Calculated properties

| Compound | Symmetry | System | expt. | Functional | Remark | Result |
|---|---|---|---|---|---|---|
| orthorhombic Mg2Cd3Se5 | Cmc21 | temperature: 300 | - | Boltzmann equation in r²SCAN+rVV10 | - | κl,avg (300 K, phonon BTE, r2SCAN) 3.53 W/m·K; lattice thermal conductivity along the least conductive direction at 300 K (BTE, r2SCAN) 2.73 W/m·K; κL anisotropy (max/min) at 300 K from the r²SCAN phonon BTE 1.54; mean phonon Γ/ω (r2SCAN+vdW, 300 K) 1.5 % |
| chalcopyrite CuGaTe2 | I-42d | temperature: 300 | thermal conductivity = 0.064 W/(cm K) (chalcopyrite) | Boltzmann equation in r²SCAN | - | κl,avg (300 K, phonon BTE, r2SCAN) 11.78 W/m·K; lattice thermal conductivity along the least conductive direction at 300 K (BTE, r2SCAN) 11.73 W/m·K; κL anisotropy (max/min) at 300 K from the r²SCAN phonon BTE 1.01; mean relative phonon linewidth at 300 K (r2SCAN) 1.0 %; relative coherence contribution to the lattice thermal conductivity at 300 K (BTE, r2SCAN) 1.24 % |
| rhombohedral Ge2Se3 | R-3m | - | - | Boltzmann equation in r²SCAN+D4 | without scattering by electrons; metallic, and in good metals electrons carry most of the heat; the lattice part leaves out scattering by electrons, so may be too high | κl,avg (300 K, phonon BTE, r2SCAN) 2.77 W/m·K; lattice thermal conductivity along the least conductive direction at 300 K (BTE, r2SCAN) 0.68 W/m·K; maximum-to-minimum directional phonon thermal conductivity ratio at 300 K from vdW-corrected r²SCAN 5.62 |
| rhombohedral Th3PN3 | R3m | temperature: 300 | - | Boltzmann equation in r²SCAN | - | κl,avg (300 K, phonon BTE, r2SCAN) 8.69 W/m·K; lattice thermal conductivity along the least conductive direction at 300 K (BTE, r2SCAN) 5.58 W/m·K; κL anisotropy (max/min) at 300 K from the r²SCAN phonon BTE 1.84; mean phonon Γ/ω at 300 K (r2SCAN BTE) 2.05 %; relative coherence contribution to the lattice thermal conductivity at 300 K (BTE, r2SCAN) 1.54 % |
| orthorhombic Sc2OSe2 | Pnma | temperature: 300 | - | Boltzmann equation in r²SCAN | - | κl,avg (300 K, phonon BTE, r2SCAN) 3.58 W/m·K; r2SCAN phonon thermal conductivity κph in the direction of poorest heat conduction at 300 K 1.85 W/m·K; κL anisotropy (max/min) at 300 K from the r²SCAN phonon BTE 3.35; mean phonon Γ/ω at 300 K (r2SCAN BTE) 1.92 %; relative coherence contribution to the lattice thermal conductivity at 300 K (BTE, r2SCAN) 7.36 % |
| tetragonal Zn4Se3S | I-42m | temperature: 300 | - | Boltzmann equation in r²SCAN+rVV10 | - | κl,avg (300 K, phonon BTE, r2SCAN) 17.09 W/m·K; lattice thermal conductivity along the least conductive direction at 300 K (BTE, r2SCAN) 16.86 W/m·K; κL anisotropy (max/min) at 300 K from the r²SCAN phonon BTE 1.04; mean phonon Γ/ω at 300 K (r2SCAN BTE) 1.30 %; relative coherence contribution to the lattice thermal conductivity at 300 K (BTE, r2SCAN) 1.00 % |
| GeSiTe3 | R3 | temperature: 300 | - | Boltzmann equation in r²SCAN+rVV10 | - | κl,avg (300 K, phonon BTE, r2SCAN) 0.81 W/m·K; lattice thermal conductivity along the least conductive direction at 300 K (BTE, r2SCAN) 0.45 W/m·K; maximum-to-minimum directional phonon thermal conductivity ratio at 300 K from vdW-corrected r²SCAN 2.19; mean phonon Γ/ω (r2SCAN+vdW, 300 K) 2.1 %; relative coherence contribution to the lattice thermal conductivity at 300 K (BTE, r2SCAN) 10.00 % |
| orthorhombic Ca2BiF | Cmcm | temperature: 300 | - | Boltzmann equation in r²SCAN | - | κl,avg (300 K, phonon BTE, r2SCAN) 1.68 W/m·K; lattice thermal conductivity along the least conductive direction at 300 K (BTE, r2SCAN) 1.30 W/m·K; κL anisotropy (max/min) at 300 K from the r²SCAN phonon BTE 1.61; mean phonon Γ/ω at 300 K (r2SCAN BTE) 5.30 %; relative coherence contribution to the lattice thermal conductivity at 300 K (BTE, r2SCAN) 9.30 % |
| kesterite Ag2ZnSnTe4 | - | - | - | Boltzmann equation in r²SCAN | - | κl,avg (300 K, phonon BTE, r2SCAN) 1.72 W/m·K; lattice thermal conductivity along the least conductive direction at 300 K (BTE, r2SCAN) 1.70 W/m·K; κL anisotropy (max/min) at 300 K from the r²SCAN phonon BTE 1.02; mean phonon Γ/ω at 300 K (r2SCAN BTE) 3.87 %; relative coherence contribution to the lattice thermal conductivity at 300 K (BTE, r2SCAN) 4.63 % |
| HfSnO4 | P2/c | temperature: 300 | - | Boltzmann equation in r²SCAN | - | κl,avg (300 K, phonon BTE, r2SCAN) 15.84 W/m·K; r2SCAN phonon thermal conductivity κph in the direction of poorest heat conduction at 300 K 12.81 W/m·K; κL,max/κL,min (r2SCAN, 300 K) 1.42; mean relative phonon linewidth at 300 K (r2SCAN) 1.1 %; relative coherence contribution to the lattice thermal conductivity at 300 K (BTE, r2SCAN) 1.94 % |
| ikunolite (Bi4S3) | - | - | - | Boltzmann equation in r²SCAN+D4 | without scattering by electrons; metallic, and in good metals electrons carry most of the heat; the lattice part leaves out scattering by electrons, so may be too high | κl,avg (300 K, phonon BTE, r2SCAN) 1.48 W/m·K |
| rhombohedral Bi3AsS3 | R3m | temperature: 300 | - | Boltzmann equation in r²SCAN+rVV10 | without scattering by electrons | κl,avg (300 K, phonon BTE, r2SCAN) 2.83 W/m·K; r2SCAN phonon thermal conductivity κph in the direction of poorest heat conduction at 300 K 0.661 W/m·K; κL anisotropy (max/min) at 300 K from the r²SCAN phonon BTE 5.93 |
| GaAlN2 | Pna21 | temperature: 300 | - | Boltzmann equation in r²SCAN | - | κl,avg (300 K, phonon BTE, r2SCAN) 110.50 W/m·K; lattice thermal conductivity along the least conductive direction at 300 K (BTE, r2SCAN) 107.70 W/m·K; κL anisotropy (max/min) at 300 K from the r²SCAN phonon BTE 1.04; mean relative phonon linewidth at 300 K (r2SCAN) 0.3 %; relative coherence contribution to the lattice thermal conductivity at 300 K (BTE, r2SCAN) 0.13 % |
| monoclinic BaMg2S3 | C2/m | temperature: 300, grain: 20 | - | Boltzmann equation in r²SCAN | - | κl,avg (300 K, phonon BTE, r2SCAN) 2.31 W/m·K; lattice thermal conductivity along the least conductive direction at 300 K (BTE, r2SCAN) 1.69 W/m·K; κL anisotropy (max/min) at 300 K from the r²SCAN phonon BTE 1.79; mean phonon Γ/ω at 300 K (r2SCAN BTE) 3.17 %; relative coherence contribution to the lattice thermal conductivity at 300 K (BTE, r2SCAN) 16.06 %; r²SCAN κl,avg at T = 300 K and grain size d = 20 nm 1.36 W/m·K |
| AgZnGaTe3 | C2221 | temperature: 300 | - | Boltzmann equation in r²SCAN | - | κl,avg (300 K, phonon BTE, r2SCAN) 2.83 W/m·K; r2SCAN phonon thermal conductivity κph in the direction of poorest heat conduction at 300 K 2.42 W/m·K; κL,max/κL,min (r2SCAN, 300 K) 1.32; mean relative phonon linewidth at 300 K (r2SCAN) 2.0 %; relative coherence contribution to the lattice thermal conductivity at 300 K (BTE, r2SCAN) 3.81 % |
| tetragonal NaDyO2 | I41/amd | temperature: 300 | - | Boltzmann equation in r²SCAN | - | κl,avg (300 K, phonon BTE, r2SCAN) 6.63 W/m·K; lattice thermal conductivity along the least conductive direction at 300 K (BTE, r2SCAN) 5.79 W/m·K; κL anisotropy (max/min) at 300 K from the r²SCAN phonon BTE 1.22; mean relative phonon linewidth at 300 K (r2SCAN) 3.3 %; relative coherence contribution to the lattice thermal conductivity at 300 K (BTE, r2SCAN) 5.00 % |
| orthorhombic Mg2ZnS3 | Cmc21 | temperature: 300 | - | Boltzmann equation in r²SCAN+rVV10 | - | κl,avg (300 K, phonon BTE, r2SCAN) 13.89 W/m·K; lattice thermal conductivity along the least conductive direction at 300 K (BTE, r2SCAN) 12.62 W/m·K; κL anisotropy (max/min) at 300 K from the r²SCAN phonon BTE 1.23; mean phonon Γ/ω at 300 K (r2SCAN BTE) 0.90 %; relative coherence contribution to the lattice thermal conductivity at 300 K (BTE, r2SCAN) 1.00 % |
| monoclinic LaVN3 | P21/c | temperature: 300 | - | Boltzmann equation in r²SCAN | - | κl,avg (300 K, phonon BTE, r2SCAN) 4.31 W/m·K; lattice thermal conductivity along the least conductive direction at 300 K (BTE, r2SCAN) 3.62 W/m·K; κL anisotropy (max/min) at 300 K from the r²SCAN phonon BTE 1.42; mean phonon Γ/ω at 300 K (r2SCAN BTE) 2.01 %; relative coherence contribution to the lattice thermal conductivity at 300 K (BTE, r2SCAN) 5.18 % |
| tetragonal MgZn4Te5 | I-4 | temperature: 300 | - | Boltzmann equation in r²SCAN+rVV10 | - | κl,avg (300 K, phonon BTE, r2SCAN) 14.27 W/m·K; lowest directional κL at 300 K (r2SCAN+vdW) 13.67 W/m·K; maximum-to-minimum directional phonon thermal conductivity ratio at 300 K from vdW-corrected r²SCAN 1.07; mean phonon Γ/ω (r2SCAN+vdW, 300 K) 1.1 %; relative coherence contribution to the lattice thermal conductivity at 300 K (BTE, r2SCAN) 0.85 % |
| tetragonal Mo2O3 | P4/mbm | temperature: 300, grain: 20 | - | Boltzmann equation in r²SCAN+rVV10 | without scattering by electrons; metallic, and in good metals electrons carry most of the heat; the lattice part leaves out scattering by electrons, so may be too high | κl,avg (300 K, phonon BTE, r2SCAN) 14.15 W/m·K; lattice thermal conductivity along the least conductive direction at 300 K (BTE, r2SCAN) 10.10 W/m·K; κL anisotropy (max/min) at 300 K from the r²SCAN phonon BTE 2.20; mean phonon thermal conductivity κph at 300 K and 20 nm grain size calculated using r2SCAN with van der Waals corrections 4.89 W/m·K |
| ScB3O6 | Ibam | temperature: 300 | - | Boltzmann equation in r²SCAN | - | κl,avg (300 K, phonon BTE, r2SCAN) 7.19 W/m·K; r2SCAN phonon thermal conductivity κph in the direction of poorest heat conduction at 300 K 5.49 W/m·K; κL,max/κL,min (r2SCAN, 300 K) 1.8; mean relative phonon linewidth at 300 K (r2SCAN) 2.0 %; relative coherence contribution to the lattice thermal conductivity at 300 K (BTE, r2SCAN) 8.17 % |
| monoclinic Na2ZnPtO4 | P2/c | temperature: 300 | - | Boltzmann equation in r²SCAN | - | κl,avg (300 K, phonon BTE, r2SCAN) 6.47 W/m·K; lattice thermal conductivity along the least conductive direction at 300 K (BTE, r2SCAN) 4.35 W/m·K; κL anisotropy (max/min) at 300 K from the r²SCAN phonon BTE 2.20; mean phonon Γ/ω at 300 K (r2SCAN BTE) 1.88 % |
| Ga2AlN3 | Cmc21 | temperature: 300, grain: 20 | - | Boltzmann equation in r²SCAN | - | κl,avg (300 K, phonon BTE, r2SCAN) 119.52 W/m·K; lattice thermal conductivity along the least conductive direction at 300 K (BTE, r2SCAN) 112.79 W/m·K; κL anisotropy (max/min) at 300 K from the r²SCAN phonon BTE 1.11; mean phonon Γ/ω at 300 K (r2SCAN BTE) 0.32 %; relative coherence contribution to the lattice thermal conductivity at 300 K (BTE, r2SCAN) 0.10 %; r²SCAN κl,avg at T = 300 K and grain size d = 20 nm 9.99 W/m·K |
| rhombohedral Mn2FeTaO6 | R3 | temperature: 300 | - | Boltzmann equation in r²SCAN | without scattering by spins | κl,avg (300 K, phonon BTE, r2SCAN) 5.32 W/m·K; lattice thermal conductivity along the least conductive direction at 300 K (BTE, r2SCAN) 4.78 W/m·K; κL anisotropy (max/min) at 300 K from the r²SCAN phonon BTE 1.17 |